At the ωB97M-V/SMD//B3LYP-D4 with 12 explicit outer waters level, the water-solvated [Hf(C4H3O5)(OH)(H2O)3] complex (capped octahedral, singlet, ligand bound by 1 alcohol O and 2 carboxyl O; ligand, in any protonation state: L-malate) shows a total intrinsic atomic orbital charge on the outer waters of 0.06 e. At the ωB97M-V/SMD//B3LYP-D4 with 12 explicit outer waters level, [Ga(C6H15NO3)(H2O)5]³⁺(aq) (octahedral, singlet, ligand bound by 1 alcohol O, protonated at alcohol O ×2 and amine N; ligand, in any protonation state: triethanolamine) shows a total intrinsic atomic orbital charge on the outer waters of 0.59 e. According to ωB97M-V/SMD//B3LYP-D4 with 12 explicit outer waters, [Y(C2H3O2)2(H2O)5]⁺(aq) (tricapped trigonal prismatic, singlet, ligand bound by 4 carboxyl O; ligand, in any protonation state: acetate) has a total intrinsic atomic orbital charge on the outer waters of 0.18 e. At the ωB97M-V/SMD//B3LYP-D4 with 12 explicit outer waters level, [WCl2(OH)3(H2O)]− in water (oct., spin mult. 3) shows a total intrinsic atomic orbital charge on the outer waters of -0.19 e.